DFT results

Gd2AlGe2 (space group C2/c, no. 15), (001) slab, outermost layer half a layer of Al, subsurface Gd
functional: r2SCAN
moment within spheres of topmost atoms (Gd): 7.19 μB